compound, space group, case, functional, result
L21 Co2CrGe, -, "(110) slab, film thickness 4.0 Å", WC, "near-Fermi-level density of states (DOS, window half-width ≈ 0.2 eV) 1.233 states/eV per atom; spin polarisation near the Fermi level 48.10 %; largest on-site spin moment 2.468 μ_B"
tetragonal TiZr2Mg2, I4/mmm, "(110) slab, film thickness 8.5 Å", HSE06, "near-Fermi-level density of states (DOS, window half-width ≈ 0.2 eV) 0.742 states/eV per atom"
AlRh2Nb, -, "(110) thin film, around 8 angstroms thick, outermost aluminum swapped out for gallium", optB88-vdW, "near-Fermi-level density of states (DOS, window half-width ≈ 0.2 eV) 0.870 states/eV per atom"
orthorhombic CuCo7, Imm2, -, PBEsol, "near-Fermi-level density of states (DOS, window half-width ≈ 0.2 eV) 0.918 states/eV per atom; spin polarisation near the Fermi level -65.64 %; G_VRH 103.6 GPa; Young's modulus (Voigt–Reuss–Hill average) 270.6 GPa; largest on-site spin moment 1.665 μ_B; Poisson's ratio (Voigt–Reuss–Hill average) 0.306"
tetragonal Ni2Mn3, P4/mmm, "(001) slab, film thickness 7.6 Å", r2SCAN+rVV10, "near-Fermi-level density of states (DOS, window half-width ≈ 0.2 eV) 0.650 states/eV per atom; spin polarisation near the Fermi level -46.58 %; largest on-site spin moment 3.758 μ_B"
orthorhombic Ni5Mo, Cmmm, "(100) slab, film thickness 7.1 Å", vdW-DF-C09, "near-Fermi-level density of states (DOS, window half-width ≈ 0.2 eV) 1.149 states/eV per atom"
Ti2Nb2C3N, R-3m, "(11-20) surface, 4.6 Å film", r2SCAN+SOC, "near-Fermi-level density of states (DOS, window half-width ≈ 0.2 eV) 0.466 states/eV per atom"
tetragonal Al2Ti2Hf, P4/mbm, "(100) slab, film thickness 11.1 Å", optB88-vdW, "near-Fermi-level density of states (DOS, window half-width ≈ 0.2 eV) 1.186 states/eV per atom"